Calculated properties

Calculations on the (B_Si–Si_i) defect complex in c-silicon (charge 0, spin 1/2, about Cs symmetry, nucleus: Si with 4 Si at 2.32 to 2.35 Å, 6.67 Å from the atom with the most spin) with PBEsol on HSE06 geometries (remark: this charge is never the stable one; the isotropic part lacks core polarization) yield a ²⁹Si isotropic hyperfine coupling constant of -14.7 MHz and an axial spin-dipolar term b of the ²⁹Si A-tensor (A∥ = a_iso + 2b) of -1.29 MHz.
Calculations on As on Si's site next to interstitial H in 4H-SiC (P63mc) (4H polytype, charge +1, spin 1/2, on the quasi-cubic site of Si, about Cs symmetry, nucleus: Si with 4 C at 1.87 to 1.89 Å, 3.04 Å from the atom with the most spin, mean of 2 alike) with HSE06 (remark: this charge is never the stable one; the isotropic part lacks core polarization) yield a ²⁹Si isotropic hyperfine coupling constant of -22.6 MHz and an axial spin-dipolar term b of the ²⁹Si A-tensor (A∥ = a_iso + 2b) of -2.27 MHz.